Task: estimate the r2SCAN meta-GGA result for B$_{\mathrm{Si}}$ (site 2 of 2) in HfZrSi$_2$O$_8$ in No. 119 (1-in-8 replacement).
Answer: net spin magnetization integrated over the cell 1 Bohr magnetons and largest atomic spin magnetic moment 0.164 Bohr magnetons

Task: estimate the GGA-PBEsol result for Bi$_{\mathrm{Ti}}$ in Sr$_3$HfTi$_2$O$_9$ in No. 164 (1-in-4 replacement).
Answer: net spin magnetization integrated over the cell 0.929 Bohr magnetons and largest atomic spin magnetic moment 0.205 Bohr magnetons

Task: estimate the HSE06 hybrid DFT result for neutral Cr$_{\mathrm{Mn}}$ in manganese thiochromite (MnCr$_2$S$_4$) in No. 141 (28-atom supercell) (remark: doubtful).
Answer: net spin magnetization integrated over the cell 43 Bohr magnetons

Task: estimate the DFT-LDA result for Sb$_{\mathrm{Se}}$ (site 1 of 2) in Al$_4$TeSe$_2$S in No. 156 (1-in-8 replacement) (remark: doubtful: the moment doesn't fit the electron count, so bands are partly filled on this k-mesh).
Answer: net spin magnetization integrated over the cell 0.550 Bohr magnetons and largest atomic spin magnetic moment 0.134 Bohr magnetons

Q: What does PBE+D3(BJ) give for neutral V$_{\mathrm{As}}$ in B3 aluminum arsenide (32-atom supercell) (remark: doubtful)?
A: The net spin magnetization integrated over the cell is 0.342 Bohr magnetons and the largest atomic spin magnetic moment is 0.017 Bohr magnetons.

Task: estimate the r²SCAN+D3(BJ) result for P$_{\mathrm{Se}}$ (site 1 of 4) in SnPtS$_2$Se$_2$ in No. 156 (1-in-12 replacement).
Answer: net spin magnetization integrated over the cell 0.991 Bohr magnetons and largest atomic spin magnetic moment 0.207 Bohr magnetons

Q: What does vdW-DF give for neutral V$_{\mathrm{C}}$ in Al$_2$CTe in No. 160 (28-atom supercell) (remark: doubtful: the moment doesn't fit the electron count, so bands are partly filled on this k-mesh)?
A: The net spin magnetization integrated over the cell is 1.777 Bohr magnetons and the largest atomic spin magnetic moment is 0.341 Bohr magnetons.

Task: estimate the GGA-PBEsol result for Sb substituting for Ge in a sheet of GeCrTe3 (1 in 6).
Answer: net spin magnetization integrated over the cell 17 Bohr magnetons and largest atomic spin magnetic moment 2.729 Bohr magnetons

Task: estimate the GGA-PBE result for a neutral S vacancy (site 2 of 3) in HfZrS3Se in P3m1 (24-atom cell).
Answer: net spin magnetization integrated over the cell 0.000 Bohr magnetons and largest atomic spin magnetic moment 0.000 Bohr magnetons

Q: What does GGA-PBEsol give for O$_{\mathrm{N}}$ (next to 3 Ge) in Ge$_3$Si$_3$N$_8$ in No. 146 (1-in-16 replacement) (remark: doubtful)?
A: The net spin magnetization integrated over the cell is 0.394 Bohr magnetons and the largest atomic spin magnetic moment is 0.037 Bohr magnetons.

Q: What does r2SCAN meta-GGA give for Br$_{\mathrm{Se}}$ (6-fold site) in a sheet of Sb$_4$SSe$_2$Te$_3$ (1-in-4 replacement) (remark: doubtful)?
A: The net spin magnetization integrated over the cell is 0.333 Bohr magnetons and the largest atomic spin magnetic moment is 0.027 Bohr magnetons.

Task: estimate the rVV10 result for a neutral S vacancy in MnSbS3 in R-3 (30-atom cell).
Answer: net spin magnetization integrated over the cell 0.000 Bohr magnetons and largest atomic spin magnetic moment 3.088 Bohr magnetons

Task: estimate the GGA-PBE result for neutral F$_{\mathrm{i}}$ in fluorite calcium fluoride (24-atom supercell).
Answer: net spin magnetization integrated over the cell 1 Bohr magnetons and largest atomic spin magnetic moment 0.447 Bohr magnetons

Q: What does r²SCAN+D3(BJ) give for a neutral H interstitial in ZnSe in I-4m2 (under +1.2% of biaxial strain in the (001) plane, 32-atom cell)?
A: The net spin magnetization integrated over the cell is 0.994 Bohr magnetons and the largest atomic spin magnetic moment is 0.253 Bohr magnetons.

Task: estimate the PBE+D3(BJ) result for As$_{\mathrm{Se}}$ (site 4 of 7) in Ga$_8$Se$_7$S in No. 156 (dopant: As, 14.3%) (remark: doubtful).
Answer: net spin magnetization integrated over the cell 0.100 Bohr magnetons and largest atomic spin magnetic moment 0.017 Bohr magnetons

Task: estimate the r²SCAN+D3(BJ) result for neutral V$_{\mathrm{Hf}}$ (site 3 of 3) in Hf$_3$TiS$_8$ in No. 10 (24-atom supercell) (remark: doubtful: the moment doesn't fit the electron count, so bands are partly filled on this k-mesh).
Answer: net spin magnetization integrated over the cell 3.778 Bohr magnetons and largest atomic spin magnetic moment 0.401 Bohr magnetons